DFT results

## Cr2Am(P2O7)2 in P-1
r²SCAN+U results
net magnetic moment: 0.00 μB/atom

## V2MnRu in P4/mmm
r²SCAN results
net magnetic moment: 0.06 μB/atom

## K2PuCl5 in Pnma
r²SCAN+U results
net magnetic moment: 0.62 μB/atom

## Sc4FePt3 in P4/mmm
r²SCAN results
net magnetic moment: 0.16 μB/atom

## Ba6N3Se in P2_1/m
r²SCAN+rVV10 results
net magnetic moment: 0.03 μB/atom

## Sr2CuRh3O8 in Cm
r²SCAN+U results
net magnetic moment: 0.00 μB/atom

## YMn2PN in Cmcm
r²SCAN results
net magnetic moment: 0.00 μB/atom

## LaY3Co in Pm-3m
r²SCAN results
net magnetic moment: 0.00 μB/atom

## Rb2MgZn3F12 in R-3m
r²SCAN results
net magnetic moment: 0.11 μB/atom

## CaLa3Rh4O12 in Pm
r²SCAN results
net magnetic moment: 0.05 μB/atom

## PaSe2BrCl in P-1
r²SCAN+rVV10 results
net magnetic moment: 0.20 μB/atom

## CsCeCo2Cl8 in R-3
r²SCAN+U+rVV10 results
net magnetic moment: 0.58 μB/atom

## Ca2FeSn2 in C2/m
r²SCAN results
net magnetic moment: 0.00 μB/atom

## Li4HfIrO6 in C2
r²SCAN results
net magnetic moment: 0.00 μB/atom

## Li3PuCl7 in Cm
r²SCAN+rVV10 results
net magnetic moment: 0.36 μB/atom

## CaCo2 in Fd-3m
r²SCAN results
net magnetic moment: 0.94 μB/atom

## Rb2ZnMnCl6 in Fm-3m
r²SCAN+U+rVV10 results
net magnetic moment: 0.00 μB/atom

## KUH2Br8 in P-1
r²SCAN+rVV10 results
net magnetic moment: 0.00 μB/atom

## Ce3NiPt2In3 in P-62m
r²SCAN results
net magnetic moment: 0.31 μB/atom

## alpha-VTeO4 in P21/c
r²SCAN+U+rVV10 results
net magnetic moment: 0.17 μB/atom

## Sr7Mn4O13 in P2_1/c
r²SCAN+U results
net magnetic moment: 0.00 μB/atom

## Li4AlCr3O8 in P-1
r²SCAN+U results
net magnetic moment: 0.00 μB/atom

## Mn4Pd15Au in P4/mmm
r²SCAN results
net magnetic moment: 0.00 μB/atom

## RbCuPaSe3 in Cmcm
r²SCAN+rVV10 results
net magnetic moment: 0.00 μB/atom

## KBaZnF6 in P312
r²SCAN results
net magnetic moment: 0.11 μB/atom

## K3UI2Br6 in C2/m
r²SCAN+U results
net magnetic moment: 0.08 μB/atom

## AlMoO3 in P2_1/m
r²SCAN+U results
net magnetic moment: 0.00 μB/atom

## NiPaIrO6 in P4_2nm
r²SCAN+U results
net magnetic moment: 0.00 μB/atom

## (CH3NH3)2AgRuCl6 in P-1
r²SCAN+rVV10 results
net magnetic moment: 0.00 μB/atom

## C16H12FeN6S4 in P2_1/c
r²SCAN+rVV10 results
net magnetic moment: 0.10 μB/atom

## FeRh2Pt6 in P4_2/mnm
r²SCAN results
net magnetic moment: 0.65 μB/atom

## Sc2Co2Ga3 in C2/m
r²SCAN results
net magnetic moment: 0.00 μB/atom